According to PBE, Zn2InGa3O8 [Cm] (remark: doubtful) has a hole effective mass (harmonic mean over directions) of 1.015 m₀.
According to r2SCAN, ordered AlSb0.75As0.25 [P-43m] has a hole effective mass (harmonic mean over directions) of 0.207 m₀, a Hill-averaged shear modulus GH of 34.90 GPa, a Hill-averaged Young's modulus of 87.66 GPa, a maximum zone-centre vibrational frequency of the computational cell of 358.0 cm⁻¹ and a mixing enthalpy with respect to F-43m AlSb and F-43m AlAs of 27.52 meV atom⁻¹.
At the r2SCAN level, LaScTaNbO8 [Cm] shows a hole effective mass (harmonic mean over directions) of 3.930 m₀.
At the PBE level, CsRb3K2Br6 [Cmmm] (remark: doubtful) shows a hole effective mass (harmonic mean over directions) of 1.302 m₀.
According to PBEsol, a two-dimensional crystal of TiS3 (remark: doubtful: the gap is so narrow that the bands may be inverted) has a hole effective mass (harmonic mean over directions) of 0.525 m₀.
At the r2SCAN+rVV10 level, Al2Ga4Se3S3 [Cm] shows a hole effective mass (harmonic mean over directions) of 0.473 m₀.
According to revPBE, ordered CsBr0.5Cl0.5 [P4/mmm] has a hole effective mass (harmonic mean over directions) of 1.072 m₀.
According to r2SCAN, HfSnS4 [Imma] has a hole effective mass (harmonic mean over directions) of 0.739 m₀.
According to PBEsol, HfSiN2O [Cm] (remark: doubtful) has a hole effective mass (harmonic mean over directions) of 1.440 m₀.
At the LDA level, InAl3As2Sb2 [Pmm2] shows a hole effective mass (harmonic mean over directions) of 0.151 m₀.
According to revPBE, ZnHgIn4S8 [F-43m] has a hole effective mass (harmonic mean over directions) of 1.094 m₀ and a mixing enthalpy with respect to Fd-3m ZnIn2S4 and Fd-3m HgIn2S4 of 7.775 meV atom⁻¹.
According to PBE+D3(BJ), a two-dimensional crystal of CdI2-type HfS2 (3 layers thick) has a hole effective mass (harmonic mean over directions) of 0.264 m₀.